Calculated properties

- Hf3Ti2Se9Te (space group P3m1, No. 156), neutral point defect V(Se) (site 1 of 9), 45-atom cell, from the pure elements: HSE06+D3(BJ) (remark: doubtful: it includes the strain energy of another functional's geometry) formation energy 4.55 eV
- YRh2Sn (space group P4/mmm), neutral Sn vacancy, 32-atom cell: r2SCAN density of states within about 0.4 eV of the Fermi level 0.416 states/eV per atom
- InGa4NAs4 (space group R3m, No. 160), (11-20) surface, 7.8 Å film: HISS (remark: doubtful: it includes the strain energy of another functional's geometry) surface energy 0.67 J/m²
- CaFePN (space group P4/nmm, No. 129): PBEsol volume 13.1 Å³ per atom
- LaYAgCu (space group P4mm): PBEsol lowest optical phonon at the zone centre (negative if imaginary) 69.76 cm⁻¹
- Rh3Ni (space group Pm-3m), (111) surface, 10.7 Å film: HSE06 density of states within about 0.2 eV of the Fermi level 0.559 states/eV per atom, spin polarisation near the Fermi level -41.01 %, largest spin moment on one atom 1.266 μB
- Nb6C3N (space group R3, No. 146), neutral point defect V(Nb) (site 1 of 2), 40-atom cell, from the pure elements: r2SCAN formation energy 4.32 eV
- SrTe3 (space group P-42_1m, No. 113): HISS calculated smallest direct gap 1.446 eV, hole mass (harmonic mean over directions) 0.896 m_e
- Co2PdNi (space group I-4m2, No. 119): PET-OMat-S (machine-learned potential) volume 12.1 Å³ per atom
- MnSnSe4 (space group P2/m): rVV10 (remark: without LO-TO splitting) highest zone-center phonon 249 cm⁻¹
- ordered YTe0.5S0.5 (space group P6_3/mmc, No. 194), neutral point defect V(S), 32-atom cell, from the pure elements: PBEsol formation energy 5.02 eV
- BaScIrO6 (space group P312, No. 149), neutral point defect Li(i), 27-atom cell, from the pure elements: MACE-MPA-0 (machine-learned potential) formation energy -2.92 eV
- scheelite-type CaMoO4 (space group I41/a), P substituting for O, 1 in 16: HSE06 substitution energy 6.40 eV
- CoC6N6H8O2 (space group C2/m, No. 12), neutral point defect V(N) (next to 1 C), 46-atom cell: PBEsol net spin moment of the cell 5 μB, largest spin moment on one atom 2.542 μB
- Hf2TiCN2 (space group P-3m1, No. 164), point defect Sn(Hf), 1 in 8: rSCAN density of states within about 0.4 eV of the Fermi level 0.329 states/eV per atom
- CuGaTeS (space group Cc): mBJ hole mass (harmonic mean over directions) 0.429 m_e
- Ta4AuSiC2 (space group P-6m2, No. 187), neutral point defect V(Au), 32-atom cell: HSEsol density of states within about 0.4 eV of the Fermi level 0.357 states/eV per atom
- Pb4SnTe5 (space group I4/mmm, No. 139), (100) surface, 9.1 Å film: HSE06 ionization energy 4.78 eV
- BaYIn2 (space group P4/mmm, No. 123): HSE06 calculated band gap 0.00 eV
- Hf3Zn3N (space group Fd-3m, No. 227), point defect Sb(Hf), 1 in 12: PBEsol density of states within about 0.4 eV of the Fermi level 0.517 states/eV per atom
- ordered AlAs0.8P0.2 (space group I-4, No. 82): r2SCAN (remark: doubtful) electron effective mass 0.32 electron masses
- Sc5Co4Ga (space group P4/mmm, No. 123): PBEsol (remark: doubtful) spin polarisation near the Fermi level 26.01 %
- Ta3W2 (space group I4/mmm), Re substituting for W, 1 in 10: HSE06 density of states within about 0.4 eV of the Fermi level 0.716 states/eV per atom
- Cs4Se2Te3S (space group P1, No. 1): HSE06 formation energy -0.84 eV per atom